Rh in an interstitial position (Rh_i) in monoclinic hafnium(IV) oxide (space group P21/c) (charge 0, spin 1/2, about C1 symmetry, nucleus: Hf with 7 O at 2.13 to 2.26 Å and 1 Rh at 2.46 Å, 2.46 Å from the atom with the most spin) was studied in DD-PBE0 on HSE06 geometries (remark: hardly checked against measurements for such a metal; this charge is never the stable one; the isotropic part lacks core polarization), where its A_iso(¹⁷⁷Hf) equals -16.0 MHz and its ¹⁷⁷Hf dipolar HFC A_dip (A∥ = A_iso + 2A_dip) equals -1.08 MHz.